| Compound | System | Functional | Remark | Fermi contact hyperfine coupling a_iso of ¹⁷O [MHz] | Anisotropic ¹⁷O hyperfine coupling constant b (A∥ = a + 2b) [MHz] |
|---|---|---|---|---|---|
| monoclinic hafnium oxide | complex of Sr on the Hf site and Sn on the Hf site (SrHf–SnHf), charge -1, spin 1/2, about C1 symmetry, nucleus: O with 1 O at 2.12 Å and 3 Hf at 2.14 to 2.19 Å, with the most spin | r2SCAN on HSE06 geometries | this charge is never the stable one; in a test radical the isotropic part was over 25% off the all-electron value | -97.4 | -83.0 |